DFT results

## zeta phase FeZn13
PBEsol results
near-Fermi-level density of states (DOS, window half-width ≈ 0.4 eV): 0.284 states/eV per atom

## WMnFeAl (F-43m), neutral Mn on the W site, 32-atom host supercell, chemical potentials taken from the elemental phases
SevenNet-l3i5 (machine-learned potential) results
formation energy: 0.55 eV

## MnAl (Pm-3m), (110) surface, 10.3 Å film
r²SCAN results
WF: 4.46 eV

## Sr2B2S5 (P1), neutral Sr vacancy defect (10-fold site), supercell of 36 atoms
vdW-DF2 results
total magnetization of the cell: 0.000 μB
maximum local spin moment: 0.001 μB

## TeSe2 (R-3m), sheet, 2 layers
HSE06+D3 results
calculated smallest direct gap: 1.179 eV

## TiIrAu (C2/m), (100) surface, 17.4 Å film
r²SCAN results
average nearest-neighbor distance: 2.643 Å
film thickness measured between the outermost atomic centers: 16.31 Å
minimum nearest-neighbour distance: 2.547 Å

## Zr8C4O (P-4m2), neutral native Zr interstitial, 26-atom host supercell, chemical potentials taken from the elemental phases
LDA results
remark: doubtful: it includes the strain energy of another functional's geometry
formation energy: 3.83 eV

## Cd2SnO4 (Pbam), V substituting for Sn, 1 in 4
PBEsol results
total magnetization of the cell: 0.938 μB
maximum local spin moment: 0.759 μB

## Ba6Pt2PdAu (R3), Mn atom occupying a Pt lattice site (site 1 of 2), 1 of 6 replaced
MACE-MPA-0 (machine-learned potential) results
substitution energy E_sub: 3.14 eV

## SrNiAs2 (C2/c), Ge substituting for As (4-fold site), 1 in 16
PET-OMat-S (machine-learned potential) results
substitution energy E_sub: 0.33 eV

## Y2CI2, Sc atom occupying an Y lattice site in a sheet, 1 of 14 replaced
HSE06 results
calculated largest E_g near the Fermi energy: 1.207 eV
calculated electronic gap between occupied and empty levels: 1.207 eV

## BeO (P42/mnm), Ge substituting for Be, 1 in 16
HSE06 results
remark: doubtful: it includes the strain energy of another functional's geometry
substitution energy E_sub: 7.55 eV